r²SCAN run on TmHO (F-43m), temperature: 300 finished: lattice thermal conductivity along [001] at 300 K obtained by solving the BTE with r2SCAN force constants = 37.02 W/mK
HSE run on BeSiO3 (Ibam), temperature: 300 finished: phonon thermal conductivity along c at 300 K from Boltzmann transport calculations with the HSE06 hybrid functional = 28.49 W/mK
r²SCAN run on YBiO4 (P2/c), (11-1) surface plane finished: E_vac − E_VBM = 7.08 eV
anisotropic Eliashberg theory in r²SCAN run on CaBe2Zn9 (I41/amd) finished: anisotropic Migdal–Eliashberg critical temperature Tc calculated with r²SCAN = 0.0 K
r²SCANh run on NaAu3Ga4S8 (P2) finished: static εr = 8.8
r²SCAN run on TiNbAlB6 (P-6m2), spin-orbit: if heavy finished: ρ(300 K) for 8 nm × 8 nm wire (r2SCAN, SOC-corrected where applicable) = 26.4 uOhm cm
r²SCAN+rVV10 run on MnAl2Sb2Te (P3m1) finished: bulk modulus = 52 GPa
DD-r²SCANH with spin-orbit coupling run on arsenic triselenide (As2Se3) (C2/m) finished: theoretical band gap Eg = 0.94 eV; vs observed: As2Se3 (amorphous): optical gap 1.73 eV (optical absorption and reflectivity)
r²SCAN+rVV10 run on K2MgAu2 (Immm) finished: modulus of rigidity (G) = 15 GPa, tensile modulus = 38 GPa
r²SCAN+U run on V2Mo2O11 (R-3m) finished: electronic part of the relative permittivity (εel) = 6.55, wavenumber of the softest optical phonon = -318 cm⁻¹, highest Γ-point phonon frequency including LO–TO splitting = 1073 cm⁻¹, maximum principal refractive index n_max = 2.66, largest principal component of the Born dynamical charge on molybdenum = 13.22 e
r²SCAN run on Os4AlSi3 (R3), (0001) surface plane finished: E_surf = 2.37 J/m^2
r²SCAN+U run on Ba2Cu2O5 (Pna2_1) finished: net magnetic moment μ = 0.00 Bohr magnetons per atom
HSE run on CaSnTe2 (C2/c) finished: theoretical minimum direct energy gap = 1.80 eV, theoretical electronic band gap Eg with SOC included = 1.57 eV
r²SCAN+rVV10 run on barium hexafluoronickelate(IV) (BaNiF6) (R-3m) finished: volume = 13.2 Å^3/atom
HSE run on TlCuHfS3 (Pnma) finished: theoretical minimum direct energy gap = 1.60 eV
r²SCAN run on LiUCo2B8 (Pmc2_1), (104) surface plane finished: E_surf = 2.15 J/m^2
r²SCAN+U run on KYO2 (R-3m) finished: ΔEf = -3.09 eV per atom
phonons at Γ and the response to a field (r²SCAN+rVV10) run on CaPb4Se5 (P4/nmm) finished: relative permittivity εr (static, AMSET input) = 87.3, effective polar phonon energy = 19 meV
r²SCAN run on Li3MgNiO2F3 (I4mm), (001) surface finished: E_surf = 0.45 J/m^2
r²SCANh run on Hg5Zn7S12 (C2) (remark: without LO-TO splitting) finished: highest Γ-point phonon frequency = 325 cm⁻¹
r²SCAN run on Gd3RuN4 (Pmmm) finished: ΔEf = -1.32 eV per atom
r²SCAN+rVV10, without spin-orbit coupling, averaged at 300 K, over all directions run on KNbS2 (P-6m2) finished: average hole effective mass = 0.56 m_0
r²SCAN run on CaMgZn4Al4Ge4 (P3m1) finished: bulk modulus = 65 GPa
r²SCAN+rVV10 run on Zn2InPS2 (Pca2_1) finished: density ρ = 4.42 g/cm³, energy relative to the most stable decomposition products = 37 meV atom⁻¹, cohesive energy Ec = 3.35 eV per atom
r²SCAN+rVV10 run on Ti3Fe4SiTe2 (P3m1) finished: net magnetic moment μ = 0.00 Bohr magnetons per atom
r²SCAN run on Hf4Ni4Ga2SbAs (Pm) finished: ΔEf = -0.66 eV per atom
r²SCAN run on Sr2AgSc2Ge2VO12 (Ibca) finished: net magnetic moment μ = 0.00 Bohr magnetons per atom
r²SCAN with spin-orbit coupling run on chalcopyrite cadmium germanium arsenide finished: E_inv (r2SCAN, negative for inverted bands) = 0.13 eV
r²SCAN run on CoNi2Cu (P4/mmm) finished: net magnetic moment μ = 0.81 Bohr magnetons per atom
r²SCAN run on Tb2O(SeO3)2 (P4_2/ncm), temperature: 300 finished: four-phonon scattering fraction for heat-carrying modes at 300 K from the Boltzmann transport equation with r2SCAN = 5.0 %, phonon mean free path at 50% cumulative lattice thermal conductivity at 300 K (BTE, r2SCAN) = 26.8 nm
r²SCAN, with independent particles run on InAl3Bi4 (I-42m) finished: film extinction coefficient at 365 nm = 2.80, n_film(365 nm) = 4.04
HISS run on GaSi2PO2N4 (P2_1) finished: band gap calculated with HISS = 7.03 eV, theoretical excess of the smallest direct bandgap over the fundamental bandgap at the HISS level = 0.02 eV